Relaxed structures from a DFT study of Ti substituting for Ni at the Σ7 (321)[-111] symmetric tilt grain boundary in CsCl-type NiAl

They can include metastable forms and reference structures, such as a clean host or a free molecule. Learned potentials proposed many of the starting structures, and made any amorphous part.

A bicrystal and its third vector (Al102Ni101Ti), relaxed in r2SCAN:
204
Lattice="8.267 -6.1864 0.0059 6.6136 6.1864 -0.0099 -0.0071 -0.0348 26.5553" pbc="T T T"
Ni 4.897 -1.068 0.631
Ni 9.857 -1.064 0.63
Al 2.421 -1.027 0.63
Al 7.382 -1.024 0.637
Al 12.342 -1.021 0.63
Ni 6.549 5.12 0.616
Al 7.403 -4.945 1.101
Al 4.099 1.238 1.075
Al 9.057 1.239 1.087
Ni 1.617 1.285 1.185
Ni 6.572 1.283 1.196
Ni 11.534 1.285 1.2
Ni 6.439 -2.78 2.088
Ni 11.4 -2.782 2.078
Al 4.003 -2.748 2.149
Al 5.657 3.438 2.133
Ni 8.094 3.401 2.065
Al 8.965 -2.745 2.154
Al 0.774 -0.504 2.801
Ni 3.267 -0.471 2.781
Al 5.734 -0.503 2.812
Ni 8.229 -0.474 2.789
Al 10.695 -0.505 2.809
Ni 13.192 -0.476 2.783
Ni 8.147 -4.516 3.536
Ni 4.844 1.674 3.527
Ni 9.808 1.668 3.535
Al 2.376 1.668 3.55
Al 7.337 1.669 3.556
Al 12.299 1.668 3.563
Al 7.349 -2.29 4.339
Al 12.311 -2.287 4.325
Al 9.002 3.892 4.314
Ni 4.881 -2.297 4.374
Ni 9.846 -2.3 4.379
Ni 6.542 3.889 4.35
Ni 1.586 -0.094 5.073
Al 4.06 -0.082 5.099
Ni 6.542 -0.08 5.093
Al 9.015 -0.088 5.101
Ni 11.501 -0.086 5.088
Al 13.978 -0.085 5.1
Al 9.004 -4.083 5.849
Ni 3.227 2.128 5.847
Ni 6.536 -4.066 5.884
Al 5.705 2.122 5.868
Ni 8.184 2.121 5.858
Al 10.664 2.112 5.863
Ni 3.245 -1.877 6.614
Ni 8.224 -1.871 6.641
Al 5.727 -1.847 6.64
Ni 4.88 4.335 6.608
Al 7.366 4.326 6.63
Al 10.688 -1.845 6.666
Al 2.378 0.346 7.335
Ni 8.154 -5.838 7.413
Ni 4.847 0.356 7.395
Al 7.339 0.357 7.368
Ni 9.792 0.35 7.377
Al 12.29 0.353 7.369
Ni 9.823 -3.631 8.139
Al 4.052 2.568 8.13
Ni 4.887 -3.576 8.197
Al 7.366 -3.626 8.178
Ni 6.549 2.585 8.224
Al 9.004 2.56 8.167
Ni 6.614 -1.44 8.906
Al 5.738 4.785 8.922
Ni 8.261 4.767 8.888
Al 4.093 -1.391 8.953
Al 9.074 -1.412 8.99
Ni 11.569 -1.405 9.038
Al 5.665 0.707 9.642
Ni 3.136 0.767 9.595
Al 10.604 0.805 9.591
Ni 13.055 0.814 9.623
Al 8.969 -5.464 9.66
Ni 8.098 0.717 9.656
Al 10.713 -3.192 10.397
Ni 4.907 2.974 10.389
Ni 9.893 3.105 10.436
Al 5.728 -3.055 10.513
Ni 8.242 -3.122 10.493
Al 7.359 3.209 10.533
Al 2.487 -0.998 11.437
Al 7.351 -1.012 11.443
Al 12.688 -1.042 11.403
Ni 11.496 1.177 11.732
Ni 6.518 1.277 11.744
Al 8.952 1.365 11.733
Al 7.396 -4.97 11.773
Ti 10.088 -0.937 11.787
Al 4.065 1.193 11.761
Ni 1.61 1.262 11.762
Ni 5.005 -0.979 11.995
Ni 6.774 5.286 12.16
Al 4.07 -2.998 12.821
Ni 6.553 -2.998 12.844
Ni 11.523 -2.912 12.762
Al 5.729 3.217 12.818
Al 8.973 -3.053 12.902
Ni 8.25 3.27 12.872
Ni 9.951 0.941 13.849
Al 12.423 0.946 13.888
Al 2.518 0.96 13.906
Ni 5.009 1.013 13.907
Al 7.485 0.963 13.88
Ni 8.302 -5.18 13.952
Al 5.803 -1.295 14.42
Ni 3.331 -1.348 14.505
Ni 8.297 -1.325 14.485
Al 10.763 -1.342 14.517
Ni 13.246 -1.324 14.487
Al 7.461 4.889 14.499
Ni 6.766 -3.475 15.371
Ni 3.468 2.7 15.369
Al 5.903 2.686 15.441
Ni 8.428 2.7 15.375
Al 10.856 2.67 15.428
Al 9.199 -3.509 15.489
Ni 1.691 0.425 16.099
Al 4.182 0.438 16.095
Ni 6.654 0.421 16.063
Al 9.143 0.439 16.091
Ni 11.611 0.425 16.083
Al 14.09 0.44 16.117
Ni 5.06 -1.741 16.836
Al 2.573 -1.739 16.87
Al 7.527 -1.734 16.862
Ni 10.021 -1.741 16.877
Al 12.491 -1.735 16.868
Ni 6.715 4.444 16.87
Al 5.866 -3.957 17.634
Al 2.568 2.227 17.638
Al 7.524 2.221 17.627
Ni 8.325 -3.954 17.697
Ni 5.034 2.23 17.671
Ni 9.989 2.226 17.663
Al 0.895 0.02 18.409
Ni 3.37 0.02 18.374
Al 5.854 0.015 18.388
Ni 8.329 0.016 18.376
Al 10.815 0.019 18.404
Ni 13.295 0.02 18.394
Al 4.208 -2.177 19.174
Ni 6.685 -2.19 19.174
Al 9.166 -2.176 19.192
Ni 11.643 -2.189 19.178
Al 5.859 4.008 19.179
Ni 8.339 3.995 19.168
Ni 9.965 -4.383 19.935
Al 4.185 1.782 19.947
Ni 6.657 1.799 19.916
Al 9.146 1.783 19.94
Ni 11.617 1.806 19.916
Al 7.491 -4.398 19.963
Al 2.579 -0.419 20.667
Ni 5.071 -0.41 20.712
Al 7.536 -0.422 20.666
Ni 10.029 -0.406 20.725
Al 12.494 -0.418 20.668
Ni 6.723 5.782 20.715
Ni 8.339 -2.667 21.518
Al 5.858 -2.625 21.467
Al 10.818 -2.626 21.468
Ni 5.028 3.519 21.497
Ni 9.988 3.521 21.492
Al 7.509 3.559 21.457
Ni 6.602 -4.825 22.234
Ni 3.297 1.357 22.236
Ni 8.256 1.358 22.217
Al 9.122 -4.859 22.292
Al 5.814 1.324 22.28
Al 10.776 1.331 22.277
Ni 1.825 -0.848 22.917
Al 4.249 -0.804 22.947
Ni 6.788 -0.849 22.922
Ni 11.745 -0.842 22.92
Al 5.899 5.389 22.945
Al 9.207 -0.792 22.958
Ni 4.987 -3.097 23.733
Ni 9.944 -3.093 23.731
Ni 6.638 3.086 23.722
Al 7.47 -3.196 23.81
Al 4.161 3.002 23.791
Al 9.124 2.994 23.791
Al 2.427 0.953 24.737
Al 7.401 0.95 24.722
Al 12.358 0.951 24.728
Ni 3.344 -1.315 25.043
Al 5.83 -1.269 25.046
Ni 8.302 -1.317 25.05
Al 10.79 -1.268 25.044
Ni 13.261 -1.319 25.045
Al 7.483 4.913 25.032
Ni 4.832 0.893 25.128
Ni 8.138 -5.304 25.208
Ni 9.793 0.887 25.18
Ni 6.587 -3.28 26.118
Al 9.116 -3.308 26.082
Ni 3.283 2.906 26.101
Al 5.809 2.869 26.068
Ni 8.24 2.902 26.102
Al 10.769 2.875 26.072
